RPBE on r²SCAN+rVV10 geometries run on Au/InSe monolayer with one upper-face Se monovacancy (one Au atom, no substrate) (remark: not checked against measurements) finished: penetration barrier from above, relative to the landing site = 1.64 eV, activation energy for passing through the sheet from below, starting from the landing site = 0.15 eV
r²SCAN+rVV10 run on one Mo atom on free-standing monolayer 1H-MoS2 with a vacancy of one Mo and all its six S neighbours (remark: not checked against measurements; the empty opening is metastable; leaving the opening costs more) finished: through-plane migration barrier across the sheet from the landing site = 0.55 eV
RPBE on r²SCAN+rVV10 geometries run on one Mg atom on free-standing monolayer GaS with one S vacancy in the upper face (remark: not checked against measurements; a trap on the path costs more to leave; from below, a trap on the path costs more to leave) finished: penetration barrier from above, relative to the landing site = 1.45 eV, activation energy for passing through the sheet from below, starting from the landing site = 1.18 eV
RPBE-D3(0) on r²SCAN+rVV10 geometries run on O/h-BN (one atom on a free-standing monolayer with a single N vacancy), the relaxed defect's two sides differ, and one is called the upper (remark: r2SCAN+rVV10 missed the one such barrier measured; only between two bound sites, not for getting free; leaving the opening costs more; partly strain, at r2SCAN+rVV10's lattice constant) finished: barrier to pass through the sheet from where it lands (from above) = 0.22 eV, barrier to pass through the sheet from where it lands (from below) = 0.22 eV
rev-vdW-DF2 on r²SCAN+rVV10 geometries run on one Li atom on suspended single-layer 1H-WSe2 with a vacancy cluster of one W plus its six nearest-neighbour Se atoms (remark: not checked against measurements; the empty opening is metastable; leaving the opening costs more) finished: through-plane migration barrier across the sheet from the landing site = 0.13 eV
rev-vdW-DF2 on r²SCAN+rVV10 geometries run on Sr single atom on pristine 1T-phase TiS2 monolayer, free-standing (remark: not checked against measurements) finished: through-plane migration barrier across the sheet from the landing site = 4.97 eV
HSE06+rVV10 on r²SCAN+rVV10 geometries run on one Ta atom on free-standing monolayer 1H-WSe2 with two neighbouring empty Se columns (remark: not checked against measurements; leaving the opening costs more) finished: through-plane migration barrier across the sheet from the landing site = 1.30 eV
rev-vdW-DF2 on r²SCAN+rVV10 geometries run on single Ti atom on freestanding 1H-MoTe2 monolayer with an Te divacancy formed by removing the top and bottom Te atoms of one column (remark: not checked against measurements; assumes that the spin changes freely; leaving the opening costs more) finished: through-plane migration barrier across the sheet from the landing site = 1.03 eV
r²SCAN+rVV10 run on single Zr atom on suspended graphene with a hexavacancy (one C6 ring missing) whose 6 rim atoms are each saturated with one H (remark: not checked against measurements) finished: through-plane migration barrier across the sheet from the landing site = 0.82 eV
r²SCAN+rVV10 run on one Pd atom on free-standing pristine graphene (remark: not checked against measurements) finished: through-plane migration barrier across the sheet from the landing site = 10.48 eV
RPBE on r²SCAN+rVV10 geometries run on one Mn atom on free-standing pristine graphene sheet under 4% biaxial tension (remark: not checked against measurements; assumes that the spin changes freely) finished: through-plane migration barrier across the sheet from the landing site = 5.85 eV
rev-vdW-DF2 on r²SCAN+rVV10 geometries run on isolated Hf atom on a suspended pristine InSe monolayer (remark: not checked against measurements; the atom pulls one of the sheet's from its place) finished: through-plane migration barrier across the sheet from the landing site = 1.21 eV